Simulation summary

formula & space group & case & functional & remark & result \\
\hline
AuCaNSr (110) & Cmcm, no. 63 & 10.8 Å slab & SCAN & - & electron affinity χ 2.28 eV \\
Cu$_{2}$Se$_{3}$Si (100) & Cmc2$_{1}$, no. 36 & 5.7 Å slab & HSE06 hybrid DFT & - & ionization energy 5.70 eV \\
CMgN$_{2}$ & - & (11$\bar{2}$0)-cut slab, thickness ≈ 8 Å, Cd substituted for the outermost Mg & HSE06 hybrid DFT & - & theoretical band-gap energy 3.69 eV \\
VCr3 & Cmcm & (010) surface, 8.0 Å film & GGA-PBEsol & - & surface formation energy 3.45 J/m^2 \\
Rh$_{7}$Sn & Fm$\bar{3}$m, no. 225 & Sn-site Sb (Sb$_{\mathrm{Sn}}$), 1 out of 4 & DFT-LDA & - & mean density of states in a window of roughly ±0.4 eV centred on E$_{F}$ 1.120 states/eV per atom \\
Ti4N & Cmmm & neutral Ti vacancy (14-fold site), 30-atom cell & AM05 & - & mean density of states in a window of roughly ±0.4 eV centred on E$_{F}$ 1.010 states/eV per atom \\
AgAlTe2 & I-42d & Sn substituting for Te, 1 in 16 & GGA-PBEsol & - & energy of substitution 1.92 eV \\
CrF$_{2}$O$_{8}$P$_{2}$V & P$\bar{1}$, no. 2 & - & r2SCAN0 & - & theoretical highest occupied to lowest unoccupied eigenvalue gap 2.069 eV; maximum spin magnetic moment on a single atom 2.550 μ_B \\
AsGa$_{4}$In$_{4}$P$_{7}$ & Cm, no. 8 & In-site Pb (Pb$_{\mathrm{In}}$) (site 1 of 4), 1 out of 12 & HSE06 hybrid DFT & doubtful & energy of substitution 2.09 eV \\
GaIn$_{3}$K$_{4}$S$_{8}$ & P1, no. 1 & - & HSEsol & - & theoretical band-gap energy 3.15 eV \\
BiBr$_{6}$CdRb & P312, no. 149 & - & r2SCAN meta-GGA & - & cell volume per atom 38.8 Å³ per atom \\
CrGa$_{3}$Ti$_{4}$ & I4/mmm, no. 139 & Ti-site vanadium, 1 out of 16 & GGA-PBEsol & - & mean density of states in a window of roughly ±0.4 eV centred on E$_{F}$ 0.712 states/eV per atom \\